1. N3≡Ga• dangling bond near the SiO2/GaN polar-face interfaces, 0.7 Å into the GaN from interface 1, the Ga face, (0001), of GaN against SiO2, total charge 0, reaction: among the atoms of Ga-H + H′2, a step that breaks Ga-O, Ga-H and H-H and forms Ga-H and H-H: r²SCAN+rVV10 (remark: one path at one site in one model; a more direct path may be much lower; not checked against measurements) energy of the transition state with respect to a lone neutral passivated site and a free H2 molecule 0.73 eV